## the reaction Ni(Me-amd)2* → Ni(CH3NC(CH3)NCH2)(Me-amd)* + H* on Ni/Si-terminated NiSi(111) precovered with 3.9 CH3 per nm², 1.54 nm² cell, Me-amd: N,N'-dimethylacetamidinate
harmonic transition-state theory on RPBE//rev-vdW-DF2 results
remark: the layer rearranges into a higher form than its reference, and a lower one may exist; may be too fast, as any rise to the separated fragments isn't counted
decadic logarithm of the forward rate coefficient in s⁻¹ at 200 °C: 1.8
decadic logarithm of the forward rate coefficient in s⁻¹ at 300 °C: 3.7
decadic logarithm of the forward rate coefficient in s⁻¹ at 400 °C: 5.0
base-10 logarithm of the reaction probability per incident gas molecule at 300 °C, if not blocked by the layer: -19.1